Relaxed structures from a DFT study of atomic H adsorbed on Mo(110) precovered with 10.7 CO per nm²

They can include metastable forms and reference structures, such as a clean host or a free molecule. Learned potentials proposed many of the starting structures, and made any amorphous part.

A slab (C12HMo64O12), relaxed in rev-vdW-DF2 with the first 32 atoms held:
89
Lattice="10.9074 0 0 -3.6358 10.2836 0 0 0 22.5" pbc="T T F"
Mo 0 0 6
Mo 2.727 0 6
Mo 5.454 0 6
Mo 8.181 0 6
Mo -0.909 2.571 6
Mo 1.818 2.571 6
Mo 4.545 2.571 6
Mo 7.272 2.571 6
Mo -1.818 5.142 6
Mo 0.909 5.142 6
Mo 3.636 5.142 6
Mo 6.363 5.142 6
Mo -2.727 7.713 6
Mo 0 7.713 6
Mo 2.727 7.713 6
Mo 5.454 7.713 6
Mo 0.909 1.285 8.226
Mo 3.636 1.285 8.226
Mo 6.363 1.285 8.226
Mo 9.089 1.285 8.226
Mo 0 3.856 8.226
Mo 2.727 3.856 8.226
Mo 5.454 3.856 8.226
Mo 8.181 3.856 8.226
Mo -0.909 6.427 8.226
Mo 1.818 6.427 8.226
Mo 4.545 6.427 8.226
Mo 7.272 6.427 8.226
Mo -1.818 8.998 8.226
Mo 0.909 8.998 8.226
Mo 3.636 8.998 8.226
Mo 6.363 8.998 8.226
Mo 8.169 0.008 10.413
Mo 9.98 2.575 10.429
Mo 0.896 5.151 10.422
Mo -2.7 7.693 10.448
Mo 2.716 7.728 10.429
Mo 0.004 0 10.483
Mo 1.814 2.572 10.487
Mo 4.562 2.558 10.452
Mo 7.276 2.569 10.462
Mo -1.815 5.138 10.46
Mo 3.632 5.144 10.487
Mo 6.384 5.127 10.457
Mo 0.004 7.71 10.46
Mo 5.454 7.708 10.483
Mo -0.889 10.268 10.457
Mo 1.82 10.28 10.462
Mo 0.885 1.305 12.623
Mo 2.701 3.873 12.627
Mo 4.517 6.441 12.623
Mo 6.366 8.994 12.59
Mo 3.636 1.283 12.683
Mo 6.36 1.285 12.697
Mo 9.091 1.299 12.7
Mo 8.194 3.847 12.717
Mo 0.002 3.856 12.663
Mo 5.454 3.855 12.684
Mo -0.893 6.414 12.712
Mo 1.816 6.423 12.663
Mo 7.274 6.424 12.686
Mo -1.816 8.995 12.686
Mo 0.92 8.987 12.717
Mo 3.621 8.99 12.7
H 5.095 9.892 13.675
C 2.685 1.959 14.337
C 4.496 4.524 14.336
C 6.305 7.102 14.332
C -2.78 9.679 14.332
C 5.675 1.764 14.553
C 7.49 4.386 14.551
C -1.582 6.894 14.568
C 0.174 9.463 14.551
C 8.818 1.709 14.684
C -0.161 4.023 14.698
C 1.591 6.516 14.696
C 3.143 9.099 14.684
O 2.321 2.219 15.421
O 4.127 4.78 15.419
O 5.925 7.354 15.412
O -3.146 9.951 15.413
O 5.483 1.898 15.691
O 7.296 4.527 15.689
O -1.777 7.031 15.705
O -0.025 9.595 15.69
O 8.72 1.786 15.832
O -0.217 4.081 15.848
O 1.511 6.549 15.846
O 3.037 9.162 15.832

A slab (C12HMo64O12), relaxed in rev-vdW-DF2 with the first 32 atoms held:
89
Lattice="10.9074 0 0 -3.6358 10.2836 0 0 0 22.5" pbc="T T F"
Mo 0 0 6
Mo 2.727 0 6
Mo 5.454 0 6
Mo 8.181 0 6
Mo -0.909 2.571 6
Mo 1.818 2.571 6
Mo 4.545 2.571 6
Mo 7.272 2.571 6
Mo -1.818 5.142 6
Mo 0.909 5.142 6
Mo 3.636 5.142 6
Mo 6.363 5.142 6
Mo -2.727 7.713 6
Mo 0 7.713 6
Mo 2.727 7.713 6
Mo 5.454 7.713 6
Mo 0.909 1.285 8.226
Mo 3.636 1.285 8.226
Mo 6.363 1.285 8.226
Mo 9.089 1.285 8.226
Mo 0 3.856 8.226
Mo 2.727 3.856 8.226
Mo 5.454 3.856 8.226
Mo 8.181 3.856 8.226
Mo -0.909 6.427 8.226
Mo 1.818 6.427 8.226
Mo 4.545 6.427 8.226
Mo 7.272 6.427 8.226
Mo -1.818 8.998 8.226
Mo 0.909 8.998 8.226
Mo 3.636 8.998 8.226
Mo 6.363 8.998 8.226
Mo 8.168 0.011 10.436
Mo 1.788 2.565 10.427
Mo 3.613 5.143 10.415
Mo 7.25 10.255 10.441
Mo 2.745 0.014 10.473
Mo -0.905 2.572 10.46
Mo 4.545 2.578 10.483
Mo 7.291 2.569 10.451
Mo -1.79 5.131 10.459
Mo 0.912 5.144 10.455
Mo 6.366 5.142 10.486
Mo -2.714 7.688 10.457
Mo 0.012 7.714 10.465
Mo 2.727 7.723 10.458
Mo 5.439 7.725 10.455
Mo 1.84 10.279 10.46
Mo 3.629 1.326 12.614
Mo 5.442 3.898 12.625
Mo 7.269 6.447 12.599
Mo 6.373 9.018 12.589
Mo 6.357 1.313 12.675
Mo 9.101 1.302 12.698
Mo 0.965 1.361 12.71
Mo 0.025 3.871 12.716
Mo 2.773 3.934 12.663
Mo 8.199 3.861 12.689
Mo -0.89 6.432 12.693
Mo 1.844 6.445 12.715
Mo 4.588 6.501 12.663
Mo -1.842 9.024 12.694
Mo 0.913 9.018 12.701
Mo 3.638 9.024 12.74
H 5.138 9.911 13.711
C -2.925 9.599 14.328
C 5.456 1.942 14.372
C 7.242 4.479 14.362
C -1.81 6.988 14.418
C 0.024 9.665 14.415
C 8.63 1.83 14.615
C 1.167 2.086 14.601
C -0.567 4.411 14.588
C 3.112 4.446 14.612
C 1.268 6.909 14.616
C 5.017 7.043 14.582
C 2.966 9.457 14.614
O -3.345 9.671 15.421
O 5.102 2.18 15.461
O 6.874 4.702 15.451
O -2.15 7.087 15.531
O -0.209 9.941 15.527
O 1.275 2.268 15.742
O -0.732 4.536 15.729
O 3.264 4.625 15.746
O 5.234 7.278 15.695
O 8.471 1.963 15.754
O 1.096 7.04 15.754
O 2.807 9.602 15.753

A slab (C12HMo64O12), relaxed in rev-vdW-DF2 with the first 32 atoms held:
89
Lattice="10.9074 0 0 -3.6358 10.2836 0 0 0 22.5" pbc="T T F"
Mo 0 0 6
Mo 2.727 0 6
Mo 5.454 0 6
Mo 8.181 0 6
Mo -0.909 2.571 6
Mo 1.818 2.571 6
Mo 4.545 2.571 6
Mo 7.272 2.571 6
Mo -1.818 5.142 6
Mo 0.909 5.142 6
Mo 3.636 5.142 6
Mo 6.363 5.142 6
Mo -2.727 7.713 6
Mo 0 7.713 6
Mo 2.727 7.713 6
Mo 5.454 7.713 6
Mo 0.909 1.285 8.226
Mo 3.636 1.285 8.226
Mo 6.363 1.285 8.226
Mo 9.089 1.285 8.226
Mo 0 3.856 8.226
Mo 2.727 3.856 8.226
Mo 5.454 3.856 8.226
Mo 8.181 3.856 8.226
Mo -0.909 6.427 8.226
Mo 1.818 6.427 8.226
Mo 4.545 6.427 8.226
Mo 7.272 6.427 8.226
Mo -1.818 8.998 8.226
Mo 0.909 8.998 8.226
Mo 3.636 8.998 8.226
Mo 6.363 8.998 8.226
Mo -0.898 2.561 10.415
Mo 0.922 5.135 10.416
Mo 2.744 7.707 10.429
Mo 4.556 10.269 10.428
Mo 2.705 0.013 10.451
Mo 5.453 0 10.495
Mo 1.815 2.573 10.453
Mo 4.526 2.586 10.451
Mo 7.269 2.569 10.49
Mo -1.815 5.139 10.486
Mo 3.636 5.143 10.456
Mo 6.345 5.152 10.453
Mo 0 7.715 10.49
Mo 5.448 7.716 10.456
Mo 8.165 7.725 10.453
Mo 7.27 10.283 10.456
Mo 6.379 1.284 12.626
Mo 8.205 3.831 12.627
Mo -0.878 6.41 12.627
Mo 0.915 8.982 12.626
Mo 0.882 1.3 12.7
Mo 3.618 1.296 12.67
Mo 9.089 1.281 12.658
Mo -0.005 3.857 12.657
Mo 2.703 3.875 12.7
Mo 5.448 3.858 12.687
Mo 1.819 6.425 12.659
Mo 4.539 6.413 12.72
Mo 7.287 6.415 12.674
Mo -1.822 9.001 12.687
Mo 3.619 9.007 12.701
Mo 6.373 9.006 12.719
H 4.895 8.108 13.718
C 6.382 3.161 14.343
C 8.215 5.754 14.346
C -0.858 8.346 14.342
C 4.395 0.743 14.444
C 1.482 0.868 14.6
C 3.305 3.446 14.6
C 5.186 5.877 14.576
C 7.091 8.568 14.575
C 9.24 1.126 14.696
C 0.136 3.744 14.698
C 2 6.318 14.697
C 3.251 9.255 14.688
O 6.742 2.9 15.43
O 8.566 5.503 15.437
O -0.496 8.09 15.43
O 4.636 0.571 15.571
O 1.639 0.744 15.742
O 3.474 3.338 15.742
O 5.381 5.754 15.714
O 7.271 8.423 15.713
O 9.288 1.065 15.846
O 0.183 3.705 15.849
O 2.066 6.286 15.848
O 3.211 9.277 15.84

A slab (C12HMo64O12), relaxed in rev-vdW-DF2 with the first 32 atoms held:
89
Lattice="10.9074 0 0 -3.6358 10.2836 0 0 0 22.5" pbc="T T F"
Mo 0 0 6
Mo 2.727 0 6
Mo 5.454 0 6
Mo 8.181 0 6
Mo -0.909 2.571 6
Mo 1.818 2.571 6
Mo 4.545 2.571 6
Mo 7.272 2.571 6
Mo -1.818 5.142 6
Mo 0.909 5.142 6
Mo 3.636 5.142 6
Mo 6.363 5.142 6
Mo -2.727 7.713 6
Mo 0 7.713 6
Mo 2.727 7.713 6
Mo 5.454 7.713 6
Mo 0.909 1.285 8.226
Mo 3.636 1.285 8.226
Mo 6.363 1.285 8.226
Mo 9.089 1.285 8.226
Mo 0 3.856 8.226
Mo 2.727 3.856 8.226
Mo 5.454 3.856 8.226
Mo 8.181 3.856 8.226
Mo -0.909 6.427 8.226
Mo 1.818 6.427 8.226
Mo 4.545 6.427 8.226
Mo 7.272 6.427 8.226
Mo -1.818 8.998 8.226
Mo 0.909 8.998 8.226
Mo 3.636 8.998 8.226
Mo 6.363 8.998 8.226
Mo 8.167 0.009 10.413
Mo 9.984 2.579 10.447
Mo 0.903 5.142 10.443
Mo 3.653 5.179 10.438
Mo -2.7 7.695 10.445
Mo 2.714 7.732 10.426
Mo 0.006 0.006 10.476
Mo 2.749 0.001 10.473
Mo 1.795 2.582 10.466
Mo 4.542 2.55 10.475
Mo 7.274 2.57 10.461
Mo -1.805 5.133 10.471
Mo 6.385 5.125 10.452
Mo 0.003 7.709 10.461
Mo 5.462 7.72 10.479
Mo 1.829 10.272 10.458
Mo 0.888 1.292 12.634
Mo 3.628 1.272 12.612
Mo 4.502 6.43 12.605
Mo 6.354 8.988 12.586
Mo 6.35 1.289 12.693
Mo 9.081 1.293 12.703
Mo -0.007 3.847 12.731
Mo 2.687 3.808 12.675
Mo 8.182 3.845 12.711
Mo 5.427 3.86 12.687
Mo -0.893 6.415 12.716
Mo 1.824 6.418 12.655
Mo 7.272 6.425 12.679
Mo -1.818 9.007 12.69
Mo 0.916 8.992 12.704
Mo 3.619 8.988 12.697
H 5.088 9.87 13.683
C 2.031 2.753 14.291
C 6.293 7.109 14.318
C -2.812 9.7 14.317
C 4.471 4.542 14.351
C 5.568 1.807 14.494
C 7.416 4.386 14.518
C -1.614 6.989 14.532
C 0.12 9.548 14.492
C 8.77 1.698 14.683
C -0.523 4.23 14.665
C 1.602 6.466 14.694
C 3.08 9.14 14.661
O 1.883 2.324 15.383
O 5.911 7.361 15.397
O -3.199 9.936 15.398
O 4.194 4.818 15.455
O 5.272 1.931 15.613
O -0.098 9.777 15.613
O 7.211 4.528 15.656
O -1.816 7.145 15.667
O 8.65 1.779 15.828
O -0.643 4.325 15.81
O 1.526 6.482 15.843
O 2.948 9.216 15.807

A slab (C12HMo64O12), relaxed in rev-vdW-DF2 with the first 32 atoms held:
89
Lattice="10.9074 0 0 -3.6358 10.2836 0 0 0 22.5" pbc="T T F"
Mo 0 0 6
Mo 2.727 0 6
Mo 5.454 0 6
Mo 8.181 0 6
Mo -0.909 2.571 6
Mo 1.818 2.571 6
Mo 4.545 2.571 6
Mo 7.272 2.571 6
Mo -1.818 5.142 6
Mo 0.909 5.142 6
Mo 3.636 5.142 6
Mo 6.363 5.142 6
Mo -2.727 7.713 6
Mo 0 7.713 6
Mo 2.727 7.713 6
Mo 5.454 7.713 6
Mo 0.909 1.285 8.226
Mo 3.636 1.285 8.226
Mo 6.363 1.285 8.226
Mo 9.089 1.285 8.226
Mo 0 3.856 8.226
Mo 2.727 3.856 8.226
Mo 5.454 3.856 8.226
Mo 8.181 3.856 8.226
Mo -0.909 6.427 8.226
Mo 1.818 6.427 8.226
Mo 4.545 6.427 8.226
Mo 7.272 6.427 8.226
Mo -1.818 8.998 8.226
Mo 0.909 8.998 8.226
Mo 3.636 8.998 8.226
Mo 6.363 8.998 8.226
Mo 2.727 0.008 10.448
Mo 4.529 2.577 10.428
Mo 0.93 5.13 10.45
Mo 6.344 5.15 10.425
Mo -0.029 7.684 10.44
Mo 8.164 7.722 10.421
Mo 0.006 0 10.46
Mo 5.439 0.013 10.468
Mo -0.89 2.555 10.454
Mo 1.828 2.563 10.469
Mo 7.267 2.566 10.482
Mo 3.639 5.144 10.461
Mo 9.076 5.131 10.484
Mo 2.748 7.722 10.477
Mo 5.467 7.706 10.454
Mo 4.558 10.26 10.464
Mo 6.38 1.288 12.607
Mo 8.164 3.892 12.622
Mo -0.928 6.465 12.61
Mo 3.655 9.007 12.609
Mo 0.926 1.279 12.724
Mo 9.081 1.279 12.69
Mo 0 3.856 12.678
Mo 2.72 3.867 12.695
Mo 5.462 3.894 12.697
Mo 1.804 6.449 12.688
Mo 4.549 6.432 12.708
Mo 7.282 6.439 12.659
Mo -1.804 9.002 12.656
Mo 6.379 8.988 12.7
Mo 0.952 9.059 12.683
Mo 3.632 1.304 12.753
H 5.124 2.239 13.68
C 8.09 1.969 14.319
C -0.973 4.521 14.323
C 0.815 7.078 14.352
C 1.751 9.875 14.364
C 0.125 1.761 14.532
C 2.017 4.397 14.53
C 3.788 7.039 14.491
C 5.641 9.5 14.525
C 3.044 1.62 14.679
C 5.181 4.358 14.667
C 7.112 6.69 14.683
C -1.956 9.159 14.696
O 7.732 2.258 15.398
O -1.355 4.779 15.402
O 2.11 10.146 15.449
O 0.447 7.231 15.455
O 3.569 7.275 15.611
O 5.37 9.633 15.648
O -0.087 1.893 15.67
O 1.822 4.541 15.668
O 2.928 1.718 15.825
O 5.073 4.466 15.813
O 7.049 6.779 15.832
O -2.011 9.215 15.845
